First-principles data

r2SCAN+rVV10 gives MoAs2 (C2/m) (constrained to the NbAs2 lattice) a density of states within about 0.2 eV of the Fermi energy of 0.422 states/eV per atom.
DFT-r2SCAN gives Al4Ni3Co (Pm) a density of states within about 0.2 eV of the Fermi energy of 0.382 states/eV per atom.